Simulation summary

According to r2SCAN, YTaC$_{2}$ in Pnma, #62 has an electrons per atom (filled shells, Y 4d) of 1.9, an electrons per atom (filled shells, Ta 5d) of 3.6, an electrons per atom (filled shells, C 2p) of 3.3 and a band centre from the Fermi level (filled shells, C 2p) of -3.01 eV.

According to r2SCAN, Ca$_{3}$Zn$_{3}$Al in Cmcm, #63 has an electrons per atom (filled shells, Zn 3d) of 10, a band centre from the Fermi level (filled shells, Zn 3d) of -7.41 eV, an electrons per atom (filled shells, Al 3p) of 3.7 and a band centre from the Fermi level (filled shells, Al 3p) of -1.98 eV.

According to r2SCAN, Nb$_{6}$AuAl in Pm$\bar{3}$, #200 has an electrons per atom (filled shells, Nb 4d) of 4.3, a band centre from the Fermi level (filled shells, Nb 4d) of -1.97 eV, an electrons per atom (filled shells, Au 5d) of 9.3, a band centre from the Fermi level (filled shells, Au 5d) of -5.81 eV, an electrons per atom (filled shells, Al 3p) of 2.2 and a band centre from the Fermi level (filled shells, Al 3p) of -2.72 eV.

According to r2SCAN, MnPt$_{3}$Al$_{2}$ in Imma, #74 has an electrons per atom (filled shells, Mn 3d) of 5.5, a band centre from the Fermi level (filled shells, Mn 3d) of -3.67 eV, an electrons per atom (filled shells, Pt 5d) of 9.1, a band centre from the Fermi level (filled shells, Pt 5d) of -4.51 eV, an electrons per atom (filled shells, Al 3p) of 2.3 and a band centre from the Fermi level (filled shells, Al 3p) of -5.21 eV.

According to r2SCAN, Ba$_{3}$Zn$_{5}$ in P6$_{3}$/mmc, #194 has an electrons per atom (filled shells, Ba 5p) of 6.0, a band centre from the Fermi level (filled shells, Ba 5p) of -14.28 eV, an electrons per atom (filled shells, Zn 3d) of 10 and a band centre from the Fermi level (filled shells, Zn 3d) of -7.21 eV.

According to r²SCAN+U, Tl2Cu3(SeO3)6 in P-1 has an electrons per atom (filled shells, Se 4p) of 2.1, a band centre from the valence band top (filled shells, Se 4p) of -4.74 eV, an electrons per atom (filled shells, O 2p) of 4.9 and a band centre from the valence band top (filled shells, O 2p) of -2.84 eV.

At the r2SCAN level, MgCr$_{4}$S$_{8}$ in R$\bar{3}$m, #166 shows an electrons per atom (filled shells, Cr 3d) of 4.7, a band centre from the Fermi level (filled shells, Cr 3d) of -2.19 eV, an electrons per atom (filled shells, S 3p) of 4.7 and a band centre from the Fermi level (filled shells, S 3p) of -2.83 eV.

According to r2SCAN, LiRh2Be2 in P4/mbm has an electrons per atom (filled shells, Rh 4d) of 8.4 and a band centre from the Fermi level (filled shells, Rh 4d) of -2.58 eV.

According to r²SCAN+rVV10, LaSnTe in I4/mmm, #139 has an electrons per atom (filled shells, La 5d) of 2.0, an electrons per atom (filled shells, La 4f) of 0.2, a band centre from the Fermi level (filled shells, La 4f) of -1.45 eV, an electrons per atom (filled shells, Sn 5s) of 1.5, a band centre from the Fermi level (filled shells, Sn 5s) of -6.77 eV and an electrons per atom (filled shells, Sn 5p) of 2.6.

According to r2SCAN, Ca$_{3}$Cu$_{2}$Al$_{3}$ in Pnma, #62 has an electrons per atom (filled shells, Cu 3d) of 9.8, a band centre from the Fermi level (filled shells, Cu 3d) of -3.36 eV, an electrons per atom (filled shells, Al 3p) of 2.8 and a band centre from the Fermi level (filled shells, Al 3p) of -1.94 eV.

According to r2SCAN, TmFe4Al8 in I4/mmm has an electrons per atom (filled shells, Tm 5d) of 2.4, a band centre from the Fermi level (filled shells, Tm 5d) of -2.63 eV, an electrons per atom (filled shells, Fe 3d) of 6.9, a band centre from the Fermi level (filled shells, Fe 3d) of -2.28 eV, an electrons per atom (filled shells, Al 3p) of 2.3 and a band centre from the Fermi level (filled shells, Al 3p) of -3.86 eV.

According to r²SCAN+rVV10, BiAlTe$_{3}$ in P2$_{1}$/m, #11 has an electrons per atom (filled shells, Te 5p) of 4.4 and a band centre from the valence band top (filled shells, Te 5p) of -2.48 eV.

According to r²SCAN+rVV10, YCuTe$_{2}$ in P2/m, #10 has an electrons per atom (filled shells, Y 4d) of 2.0, an electrons per atom (filled shells, Cu 3d) of 9.8, a band centre from the valence band top (filled shells, Cu 3d) of -2.68 eV, an electrons per atom (filled shells, Te 5s) of 1.7, a band centre from the valence band top (filled shells, Te 5s) of -11.51 eV and an electrons per atom (filled shells, Te 5p) of 4.6.

According to r2SCAN, NiAuZn in Cm, #8 has an electrons per atom (filled shells, Ni 3d) of 9.0, a band centre from the Fermi level (filled shells, Ni 3d) of -1.36 eV, an electrons per atom (filled shells, Au 5d) of 9.7, a band centre from the Fermi level (filled shells, Au 5d) of -5.29 eV, an electrons per atom (filled shells, Zn 3d) of 10 and a band centre from the Fermi level (filled shells, Zn 3d) of -7.64 eV.

At the r2SCAN level, YbSi2 in P6/mmm shows an electrons per atom (filled shells, Yb 5d) of 2.2, a band centre from the Fermi level (filled shells, Yb 5d) of -4.02 eV, an electrons per atom (filled shells, Yb 4f) of 13.7, a band centre from the Fermi level (filled shells, Yb 4f) of -0.68 eV, an electrons per atom (filled shells, Si 3p) of 2.8 and a band centre from the Fermi level (filled shells, Si 3p) of -4.36 eV.

At the r2SCAN level, AgPtF$_{6}$ in P$\bar{1}$, #2 shows an electrons per atom (filled shells, Ag 4d) of 9.4, a band centre from the valence band top (filled shells, Ag 4d) of -2.33 eV, an electrons per atom (filled shells, Pt 5d) of 7.3, a band centre from the valence band top (filled shells, Pt 5d) of -3.67 eV, an electrons per atom (filled shells, F 2p) of 5.5 and a band centre from the valence band top (filled shells, F 2p) of -3.84 eV.